{"formula": "Mo5Si", "sg": "Cmmm", "xc": "TPSS", "average DOS within approximately ±0.4 eV of the Fermi level [states/eV per atom]": 0.789}
{"formula": "Y6AlGaSe4", "sg": "C2/m", "xc": "LAK", "average DOS within approximately ±0.4 eV of the Fermi level [states/eV per atom]": 0.225}
{"formula": "AuLi", "sg": "Pmma", "xc": "HSE06", "average DOS within approximately ±0.4 eV of the Fermi level [states/eV per atom]": 0.192, "maximum zone-centre phonon frequency ω_max of the modelled cell [cm-1]": 344.2}
{"formula": "Sc8Zr2ZnIn", "sg": "I4/mmm", "xc": "HSE06", "average DOS within approximately ±0.4 eV of the Fermi level [states/eV per atom]": 0.996}
{"formula": "InAl3B2As6", "sg": "P3m1", "case": "on the lattice of InAl3B2P6", "xc": "r2SCAN", "average DOS within approximately ±0.4 eV of the Fermi level [states/eV per atom]": 0.069}
{"formula": "IrSn", "sg": "Cmcm", "xc": "r2SCAN", "average DOS within approximately ±0.4 eV of the Fermi level [states/eV per atom]": 0.401, "maximum zone-centre phonon frequency ω_max of the modelled cell [cm-1]": 202.8}
{"formula": "HfPt6Si4", "sg": "P-6m2", "xc": "r2SCAN", "average DOS within approximately ±0.4 eV of the Fermi level [states/eV per atom]": 0.279}
{"formula": "Hf3Rh6Zn2Ga", "sg": "Immm", "xc": "LDA", "average DOS within approximately ±0.4 eV of the Fermi level [states/eV per atom]": 0.471}
{"formula": "La2Ru4SiGe3N2", "sg": "Amm2", "xc": "r2SCAN", "average DOS within approximately ±0.4 eV of the Fermi level [states/eV per atom]": 0.436, "maximum zone-centre phonon frequency ω_max of the modelled cell [cm-1]": 874.4}
{"formula": "Nb5Sn", "sg": "P2/m", "xc": "r2SCAN+rVV10+SOC", "average DOS within approximately ±0.4 eV of the Fermi level [states/eV per atom]": 0.794}
{"formula": "Zr6PtBi2", "sg": "P-62m", "xc": "rev-vdW-DF2", "average DOS within approximately ±0.4 eV of the Fermi level [states/eV per atom]": 0.782}
{"formula": "In4NSb3", "sg": "Pmm2", "xc": "vdW-DF-cx", "average DOS within approximately ±0.4 eV of the Fermi level [states/eV per atom]": 0.195}
{"formula": "CsCl-type RuSi", "sg": "Pm-3m", "xc": "r2SCAN+rVV10", "average DOS within approximately ±0.4 eV of the Fermi level [states/eV per atom]": 0.134}
{"formula": "Ti8CN", "sg": "Fm-3m", "xc": "OFR2", "average DOS within approximately ±0.4 eV of the Fermi level [states/eV per atom]": 1.195, "ΔH_mix relative to Ti4N (Pm-3m) and Ti4C (Pm-3m) [meV per atom]": -4.443}
{"formula": "Co4HfZrGe4", "sg": "Cmmm", "xc": "r2SCAN", "average DOS within approximately ±0.4 eV of the Fermi level [states/eV per atom]": 0.602, "maximum zone-centre phonon frequency ω_max of the modelled cell [cm-1]": 345.3, "ΔH_mix relative to Co2ZrGe2 (I4/mmm) and Co2HfGe2 (I4/mmm) [meV per atom]": 0.167}
{"formula": "Y2AgO2", "sg": "Fmmm", "xc": "r2SCAN-L", "average DOS within approximately ±0.4 eV of the Fermi level [states/eV per atom]": 0.198}
{"formula": "Sc2TiMgN", "sg": "P4/mmm", "xc": "optB88-vdW", "average DOS within approximately ±0.4 eV of the Fermi level [states/eV per atom]": 0.818}
{"formula": "MgRuO4", "sg": "Pnc2", "case": "+0.8% biaxial strain in the (001) plane", "xc": "r2SCAN", "average DOS within approximately ±0.4 eV of the Fermi level [states/eV per atom]": 0.622, "energy relative to the unstrained structure [meV per atom]": 0.858, "mean biaxial stress (tension positive) [GPa]": 1.586}
{"formula": "Cu3Au-type PtCu3", "xc": "PBEsol", "average DOS within approximately ±0.4 eV of the Fermi level [states/eV per atom]": 0.486}
{"formula": "V4SnTe8", "sg": "F-43m", "xc": "optPBE-vdW", "average DOS within approximately ±0.4 eV of the Fermi level [states/eV per atom]": 0.668, "degree of spin polarisation around EF [%]": -16.98, "max. atomic spin moment ms [μB]": 1.151}
{"formula": "ScSe", "sg": "P63/mmc", "xc": "r2SCAN-L", "average DOS within approximately ±0.4 eV of the Fermi level [states/eV per atom]": 0.715}
{"formula": "Cd3AlB8", "sg": "P6/mmm", "xc": "PBEsol", "average DOS within approximately ±0.4 eV of the Fermi level [states/eV per atom]": 0.198}
{"formula": "BaMgAl2Ga", "sg": "F222", "xc": "HSE06", "average DOS within approximately ±0.4 eV of the Fermi level [states/eV per atom]": 0.297, "ΔH_mix relative to BaMgGa3 (I-4m2) and BaMgAl3 (I-4m2) [meV per atom]": 27.34}
{"formula": "TiFePt2", "sg": "Fmmm", "xc": "PBEsol", "average DOS within approximately ±0.4 eV of the Fermi level [states/eV per atom]": 0.658, "degree of spin polarisation around EF [%]": -39.37, "max. atomic spin moment ms [μB]": 2.583}